According to r²SCAN+U, Na2FeAlO4 (space group I-4, #82) has a net magnetization of 0.6 Bohr magnetons per atom.
According to DFT-r2SCAN, La4Y2O9 (space group P21/c, #14) has a formation energy from the elements of -3.7 eV atom⁻¹.
At the DFT-HSE06 level, Al2TiO5 (space group P-1) shows a calculated band gap Eg of 5.1 eV.
According to DFT-r2SCAN, Sc2MgC (space group R-3m, #166) has a crystal density of 2.67 g/cm^3, an energy relative to the most stable decomposition products of 102 meV per atom, a cohesive energy per atom of 4.69 eV atom⁻¹ and an electronic DOS g(EF) of 0.41 per eV per atom.
At the DFT-r2SCAN level, Y4Hf5N10(510) (space group C2/m, #12) shows an E_surf of 1.3 J/m^2.
At the DFT-r2SCAN level, Tb2MnSe4 (space group Pnma, #62) shows a formation energy from the elements of -1.8 eV atom⁻¹.
At the DFT-r2SCAN level, Na2MgGeO4 (space group Pc, #7) shows a stabilisation energy of the self-trapped hole relative to the delocalised hole of 0.79 eV and a hole polaron level depth (ε_pol − E_VBM) of 2.00 eV.
At the DFT-r2SCAN level, Nb2InB3 (space group Cmcm, #63) shows a net magnetization of 0.0 Bohr magnetons per atom.